Computed values

rhombohedral Ba1 Li3 P3 Sr2 (R32, No. 155)
functional: TPSS
remark: doubtful: it includes the strain energy of another functional's geometry
formation energy referenced to the P-6m2 phases of LiSrP and LiBaP: 7.052 meV atom⁻¹